{"compound": "InAl3As4", "space_group": "P-43m", "system": "Bi-on-In substitution, atomically ordered alloy", "method": "hybrid DFT (HSE06)", "max. stable charge state q [e]": 2, "lowest thermodynamically stable charge state [e]": 0.00}
{"compound": "hafnium orthosilicate", "space_group": "I4_1/amd", "system": "Ag-on-Hf substitution", "method": "DD-RSH-CAM", "max. stable charge state q [e]": 1, "lowest thermodynamically stable charge state [e]": -3}